Simulation summary

compound, symmetry, method, result
Hf2N2O, C2/m, CHGNet 0.3.0 (machine-learned potential), volume 12.0 Å³ per atom
cubic intermetallic IrPb2, "Fm-3m, cubic", HSE06, density of states within about 0.2 eV of the Fermi level 0.312 states/eV per atom; mean Fermi velocity 9.790 10⁵ m/s